Holes in Cd1 S1 Te4 Zn4 (Imm2, #44) was studied in HSE06 with spin–orbit coupling, where its highest power factor over relaxation time (300 K) equals 4.3 ×10¹⁰ W/(m K² s), its highest power factor over relaxation time (600 K) equals 12 ×10¹⁰ W/(m K² s) and its highest power factor over relaxation time (900 K) equals 21 ×10¹⁰ W/(m K² s).

CB electrons in silver indium gallium telluride Ag$_2$InGaTe$_4$ (I$\bar{4}$, #82) was studied in r2SCAN with spin–orbit coupling (remark: The undoped crystal's own electrons and holes change the coefficient by 10 μV/K or more up to 10¹⁸ per cm³ at 900 K, and the second set's often at heavier doping and lower temperature too. Those values hang on the gap, and on giving electrons and holes the same relaxation time. r2SCAN usually makes a gap too narrow. HSE06 gives these bands a gap of 0.93 eV), where its highest power factor over relaxation time (300 K) equals 0.97 ×10¹⁰ W/(m K² s), its highest power factor over relaxation time (600 K) equals 4.4 ×10¹⁰ W/(m K² s) and its highest power factor over relaxation time (900 K) equals 14 ×10¹⁰ W/(m K² s).

Within HSE06 with spin–orbit coupling, holes in lithium beryllium nitride LiBeN (P2$_1$/c, #14) is found to have a highest power factor over relaxation time (300 K) of 12 ×10¹⁰ W/(m K² s), a highest power factor over relaxation time (600 K) of 27 ×10¹⁰ W/(m K² s) and a highest power factor over relaxation time (900 K) of 42 ×10¹⁰ W/(m K² s).

Within HSE06 with spin–orbit coupling, CB electrons in Cd1 Cu2 Ge1 S2 Se2 (Fmm2, #42) is found to have a highest power factor over relaxation time (300 K) of 1.8 ×10¹⁰ W/(m K² s), a highest power factor over relaxation time (600 K) of 7.3 ×10¹⁰ W/(m K² s) and a highest power factor over relaxation time (900 K) of 16 ×10¹⁰ W/(m K² s).

Holes in Ca2 O12 Si4 Zr1 (P2$_1$/m, #11) was studied in HSE06 with spin–orbit coupling, where its highest power factor over relaxation time (300 K) equals 8.1 ×10¹⁰ W/(m K² s), its highest power factor over relaxation time (600 K) equals 11 ×10¹⁰ W/(m K² s) and its highest power factor over relaxation time (900 K) equals 12 ×10¹⁰ W/(m K² s).

Within r2SCAN with spin–orbit coupling, holes in mercury cadmium telluride Hg$_2$CdTe$_3$ (Cc, #9) (remark: The undoped crystal's own electrons and holes change the coefficient by 10 μV/K or more up to 10¹⁹ per cm³ at 300 K, up to 10¹⁹ at 600 K and up to 10²⁰ at 900 K, and the second set's often at heavier doping and lower temperature too. Those values, of which some even have their sign reversed, hang on the gap, and on giving electrons and holes the same relaxation time. r2SCAN can close a real gap. HSE06 gives these bands a gap of 0.18 eV) is found to have a highest power factor over relaxation time (300 K) of 4.2 ×10¹⁰ W/(m K² s), a highest power factor over relaxation time (600 K) of 13 ×10¹⁰ W/(m K² s) and a highest power factor over relaxation time (900 K) of 25 ×10¹⁰ W/(m K² s).

Holes in ordered BeTe$_{0.5}$Se$_{0.5}$ (I$\bar{4}$2d, #122) was studied in r2SCAN with spin–orbit coupling, where its highest power factor over relaxation time (300 K) equals 6.5 ×10¹⁰ W/(m K² s), its highest power factor over relaxation time (600 K) equals 21 ×10¹⁰ W/(m K² s) and its highest power factor over relaxation time (900 K) equals 42 ×10¹⁰ W/(m K² s).

Within r2SCAN with spin–orbit coupling, CB electrons in Ag1 O4 P1 Zn1 (P2$_1$/c, #14) is found to have a highest power factor over relaxation time (300 K) of 2.9 ×10¹⁰ W/(m K² s), a highest power factor over relaxation time (600 K) of 8.0 ×10¹⁰ W/(m K² s) and a highest power factor over relaxation time (900 K) of 14 ×10¹⁰ W/(m K² s).